Simulation summary

| Formula | Symmetry | Case | Functional | Theoretical band gap [eV] |
|---|---|---|---|---|
| PdIn₂S₄ | I4/m | - | r2SCAN+rVV10 | 2.18 |
| ThAg₂P₂ | P3̄m1 | - | HSE | 1.40 |
| CsKAgSb | Ama2 | - | HSE | 1.84 |
| Li4TiS4 | P42/nmc | - | r2SCAN+rVV10 | 3.16 |
| Rb₂Ag₂SiTe₄ | P2/c | - | HSE | 2.05 |
| BiFeO3 | P4mm | - | HSE | 2.77 |
| elpasolite Cs₂KInF₆ | Fm3̄m | - | HSE | 7.73 |
| Ca₂FeO₃Br | P4/nmm | - | r2SCAN+U+rVV10 | 2.83 |
| KAlTe₂ | I4/mcm | - | HSE | 2.44 |
| strontium carbonate (SrCO₃) | P2₁/m | - | HSE | 6.51 |
| SrMg2Al2N4 | Cm | - | HSE | 3.67 |
| KInS₂ | R3̄m | - | HSE | 3.01 |
| chalcopyrite beryllium silicon nitride | I4̄2d | start: r²SCAN | GW (G0W0@r2SCAN) | 5.72 |
| ZrTiF₆ | R3̄ | - | r2SCAN+rVV10 | 0.21 |
| CuFeGeO₄ | Imma | - | r2SCAN+rVV10 | 0.00 |
| Ba₂SbBr | Fm3̄m | - | HSEsol | 1.56 |
| NaTe | P63/mmc | no spin | HSE | 0.00 |
| NiTcO3 | R-3 | - | r2SCAN+U | 1.35 |
| Hf₂SnO₆ | P2₁/c | - | r2SCANh | 4.98 |
| NaH₂BS₃O₁₂ | P1 | - | DD-r2SCANH | 11.17 |
| CsFeOSe | Ima2 | - | HSE | 2.75 |
| BaLaCu₂O₆ | P4/mmm | - | r²SCAN | 0.00 |
| Sr₂CuAlO₄ | Fmm2 | - | HSE | 3.74 |
| MgNb₂N₄ | P4₁2₁2 | - | r²SCAN | 1.17 |